Simulation summary

Task: estimate the r2SCAN+rVV10 result for the NdScSb (101) surface (space group I4/mmm, #139) (terminated by half a plane of Nd over Sc and, on the other side, terminated by half a plane of Nd over Sb).
Answer: surface energy γ̄ (mean of top and bottom surfaces) 1.33 J m-2 and mean tensile surface stress τ (in-plane average) 1.2 N/m

Task: estimate the r2SCAN+rVV10 with HSE06 band edges result for O(Sb) in HgGa4Sb4Te (space group R3m, #160) (site 3a at 0 0 0.05) (remark: further charges may be stable).
Answer: (+1/-1) charge transition level above the VBM 0.06 eV and (+1/-1) charge transition level below the CBM 0.51 eV

Q: What does r2SCAN+rVV10 give for the Y5PTe5 (010) surface (space group C2/m, #12) (terminated by Y5PTe5 over Y5PTe5)?
A: The E_surf is 0.53 J m-2.

Task: estimate the r2SCAN+rVV10 result for the C6H12Ga4O18P6 (10-1) surface (space group P-1, #2) (terminated by half a plane of O over half a plane of H, half a plane of H, half a plane of O and CO).
Answer: E_surf 0.79 J m-2